Computed values

At the transition-state theory on rev-vdW-DF2//r²SCAN+rVV10 level, the reaction O-AlBr2* + H → O-AlBr* + HBr (ligand's removal by a hydrogen atom; following O-H* + AlBr3 → O-AlBr2* + HBr; the grafted Al is bonded to one O and one OH of the surface) on (101)-oriented alpha-cristobalite SiO2 with a silanol number of 4.9 OH/nm2 (all single silanols) (1.63 nm² surface cell) (remark: not checked against measurements; the products lie above the transition state) shows a log10 reaction rate (s⁻¹ per free site, from the gas, 1 Torr, 100 °C) of -0.8, a log10 reaction rate (s⁻¹ per free site, from the gas, 1 Torr, 200 °C) of 0.4, a log10 reaction rate (s⁻¹ per free site, from the gas, 1 Torr, 300 °C) of 1.2 and a log10 reaction rate (s⁻¹ per free site, from the gas, 1 Torr, 400 °C) of 1.8.
At the transition-state theory on RPBE//r²SCAN+rVV10 level, the reaction SbH3(g) → SbH2* + H* (dissociative adsorption) at the two atoms of one dimer (bare Ge and bare Ge) on otherwise H-terminated Ge(001)-(2×1) (surface cell area 2.56 nm²) (remark: r2SCAN+rVV10 missed its lab check on barriers) shows a base-10 logarithm of the per-site rate (s⁻¹, per free site) of barrier crossing from the gas at 1 Torr and 300 °C of -0.5, a base-10 logarithm of the per-site rate (s⁻¹, per free site) of barrier crossing from the gas at 1 Torr and 400 °C of -0.1, a base-10 logarithm of the per-site rate (s⁻¹, per free site) of barrier crossing from the gas at 1 Torr and 500 °C of 0.2 and a log10 k_ads→TS (k in s⁻¹) at 300 °C of 8.6.
At the transition-state theory on r²SCAN+rVV10 level, the etch step (*C)3Si(OH) + HF(g) → (*C)3SiF + H2O(g) (HF replacing OH) on OH-terminated 4H-SiC(0001) (one OH per surface Si atom) (0.98 nm² supercell) (remark: this method missed its lab check on barriers; on the hexagonally stacked one of this polytype's two terraces) shows a log10 reaction rate (s⁻¹ per free site, from gas, 1 Torr, 25 °C) of -16.2, a log10 reaction rate (s⁻¹ per free site, from gas, 1 Torr, 250 °C) of -8.4, a log10 reaction rate (s⁻¹ per free site, from gas, 1 Torr, 600 °C) of -4.3, a log10 of the elementary-step rate constant in s⁻¹ from the adsorbed state at T = 25 °C of -14.3, a log10 of the elementary-step rate constant in s⁻¹ from the adsorbed state at T = 250 °C of -3.0 and a log10 of the elementary-step rate constant in s⁻¹ from the adsorbed state at T = 600 °C of 3.0.
According to transition-state theory on RPBE//r²SCAN+rVV10, the etch step (*Si)2(*SiCl)SiCl + HCl(g) → (*Si)(*SiCl)SiCl2 + *SiH (HCl breaking the Si-Si back bond) on Si(100)(2×1)-Cl, one Cl atop each dimer atom (surface unit cell of 1.18 nm²) (remark: r2SCAN+rVV10 missed its lab check on barriers) has a log10 of the rate per empty site in s⁻¹ for gas-phase reactant at 1 Torr crossing the barrier at 25 °C of -35.2, a log10 of the rate per empty site in s⁻¹ for gas-phase reactant at 1 Torr crossing the barrier at 250 °C of -18.9 and a log10 of the rate per empty site in s⁻¹ for gas-phase reactant at 1 Torr crossing the barrier at 600 °C of -10.1.
At the transition-state theory on r²SCAN+rVV10 level, the reaction BCl3(g) + H* → BCl2* + HCl(g) (exchange with a surface group; the two bonds swap partners) at a surface Ge atom next to Si on H-covered Si(001)-2×1 (2.36 nm² cell) (remark: not checked against measurements) shows a base-10 logarithm of the per-site rate (s⁻¹, per free site) of barrier crossing from the gas at 1 Torr and 400 °C of -6.3, a base-10 logarithm of the per-site rate (s⁻¹, per free site) of barrier crossing from the gas at 1 Torr and 600 °C of -4.2, a base-10 logarithm of the per-site rate (s⁻¹, per free site) of barrier crossing from the gas at 1 Torr and 800 °C of -2.9, a base-10 logarithm of the per-site rate (s⁻¹, per free site) of barrier crossing from the gas at 1 Torr and 1000 °C of -2.0, a log10 k_ads→TS (k in s⁻¹) at 400 °C of 2.6 and a log10 k_ads→TS (k in s⁻¹) at 600 °C of 4.8.
At the transition-state theory on rev-vdW-DF2//r²SCAN+rVV10 level, the etch step (*N)2SiF2 + H2S(g) → (*N)SiF2(SH) + *NH (H2S breaking the Si-N back bond; once the site has reacted with 1 HF; the site also has a dative bond to *NH2) on β-Si3N4(0001) slab capped with 6.0 NH2/nm² and 6.0 NH/nm² (1.50 nm² supercell) (remark: r2SCAN+rVV10 missed its lab check on barriers) shows a log10 reaction rate (s⁻¹ per free site, from gas, 1 Torr, 25 °C) of -39.5, a log10 reaction rate (s⁻¹ per free site, from gas, 1 Torr, 250 °C) of -21.8, a log10 reaction rate (s⁻¹ per free site, from gas, 1 Torr, 600 °C) of -12.3, a log10 of the elementary-step rate constant in s⁻¹ from the adsorbed state at T = 25 °C of -35.4, a log10 of the elementary-step rate constant in s⁻¹ from the adsorbed state at T = 250 °C of -15.4 and a log10 of the elementary-step rate constant in s⁻¹ from the adsorbed state at T = 600 °C of -4.8.